Calculated properties

| Formula | Symmetry | Method | Energy of mixing ΔE_mix (reference states: Be3ZnTe4 and Be3ZnS4, both in space group P-43m) [meV per atom] |
|---|---|---|---|
| Be3ZnTe3S | R3m, No. 160 | B1WC | 61.03 |